Calculated properties

crystal  case  method  remark  shift of the vacuum level from the unmodified surface (against the potential deep in the slab) [eV]
H-passivated 4H-SiC(0001̄), one H on each outermost C, after 8.1 H per nm² have been taken up  0.98 nm² cell  RPBE//r2SCAN+rVV10  a rebuilt layer, which a real surface needn't reach; on the hexagonally stacked one of this polytype's two terraces; r2SCAN+rVV10 missed its lab check on level shifts  0.60
Ge(111) terminated with 1 ML H (one per top Ge atom) and loaded with 3.2 HCl/nm²  1.25 nm² cell  RPBE//r2SCAN+rVV10  a rebuilt layer, which a real surface needn't reach; r2SCAN+rVV10 missed its lab check on level shifts  0.51
a rearranged form of amorphous SiO2 with free OH, after adsorbing 0.7 HF per nm²  1.45 nm² cell  r2SCAN+rVV10  a rebuilt layer, which a real surface needn't reach; one patch of a glass that a learned potential made  0.08